First-principles data

sodium barium lanthanum chloride NaBaLaCl6 (P3) by MACE-MPA-0 (machine-learned potential) → polycrystalline shear modulus in the Voigt-Reuss-Hill approximation 15.47 GPa, VRH-averaged elastic modulus E 40.12 GPa, single-crystal elastic constant C11 50.39 GPa, single-crystal elastic constant C12 22.94 GPa, single-crystal elastic constant C13 24.65 GPa, single-crystal elastic constant C33 51.09 GPa
intermetallic Sr2MgZn (P4/mmm) by PBEsol+SOC → mean atomic volume 31.4 Å³ per atom
cesium scandium telluride CsScTe2 (P63/mmc) by r2SCAN+D3(BJ) (remark: without LO-TO splitting) → ω_max(Γ) 248 1/cm
Mg2SeTe (I-42d), -2.4% (001) biaxial strain by vdW-DF-cx → mean atomic volume 29.8 Å³ per atom